Ge2Si7Sn5 (R3m, #160) (under 4 GPa) was studied in evGW0@r2SCAN, where its calculated minimum vertical band gap equals 0.627 eV.

Measurements on GaP0.5As0.5 (alloy, F-43m) find a band gap of 2.05 eV. Within GW (G₀W₀@PBE), CuPt-ordered Ga2PAs (R3m) is found to have a calculated E_gap of 1.82 eV.

CSe2 (carbon diselenide) (Cmce, #64) was studied in LAK (remark: doubtful: it includes the strain energy of another functional's geometry), where its formation energy from the elements equals 0.62 eV per atom.

Ag2Cu5 (R-3m, #166) was studied in vdW-DF-C09 (remark: doubtful: it includes the strain energy of another functional's geometry), where its energy relative to the I4/mmm phase equals 49.97 meV per atom.

C10H12N4O5Te (P1, #1) was studied in PBEsol+D3 (remark: doubtful), where its hole conductivity effective mass (directional harmonic mean) equals 4.131 mₑ.

Within TASK, AgAlCd2Se4 (Cm, #8) is found to have a calculated E_gap of 1.62 eV.

Within r2SCAN+rVV10, AsCrZr (Pnma, #62) is found to have a mean atomic volume of 16.7 A^3/atom.

NbSi2Zr3 (Cmcm, #63) was studied in r²SCAN, where its calculated E_gap equals 0.00 eV.

Ga6Al2P5Sb3 (R3m) (-0.8% biaxial strain in the (11-20) plane) was studied in r²SCAN, where its E_strained − E_unstrained equals 1.453 meV per atom and its avg. in-plane stress (+ = tension) equals -1.206 GPa.

Within LDA, ScPS4 (scandium thiophosphate) (P-1, #2) (-0.75% (001) biaxial strain) is found to have a hole conductivity effective mass (directional harmonic mean) of 1.203 mₑ.

perovskite rubidium calcium hydride (+1.6% (001) biaxial strain) was studied in PBEsol, where its calculated minimum vertical band gap equals 3.050 eV.

VAu3 (Pm-3m) was studied in r²SCAN (remark: doubtful), where its largest local spin magnetic moment μ_spin equals 2.872 μB.